Calculated properties

1. LaYIr$_2$B$_2$N$_2$ (#99): HSE06 calculated band gap E$_g$ 0.00 eV
2. Li3CeBi2 (P-3m1): HISS calculated band gap E$_g$ 0.38 eV
3. Pd$_4$PtAg$_4$ (#139): HSE06 calculated band gap E$_g$ 0.00 eV
4. Lu2PdAg (P4/mmm): LAK calculated band gap E$_g$ 0.00 eV
5. HfTi$_2$SiC$_4$ (#156), -0.8% equibiaxial strain in (0001): LDA calculated band gap E$_g$ 0.47 eV
6. FeCu2Sn4 (I4/mmm): r2SCAN+rVV10 calculated band gap E$_g$ 0.00 eV
7. Li2AlO2F (P-3m1): DSH calculated band gap E$_g$ 11.00 eV
8. ZrSe$_2$ (#166): evGW0@PBEsol calculated band gap E$_g$ 1.15 eV; vs measured: ZrSe2 (P-3m1): band gap 1.2 eV
9. ordered Sn$_{0.5}$Ge$_{0.5}$ (#12), at p = 4 GPa: PBEsol calculated band gap E$_g$ 0.00 eV
10. VGeP (P4/nmm): HSE06 calculated band gap E$_g$ 0.00 eV
11. CuRhPt$_2$Al$_4$ (#99): HSE06 calculated band gap E$_g$ 0.00 eV
12. LiAgCu (#44): HSE06 calculated band gap E$_g$ 0.00 eV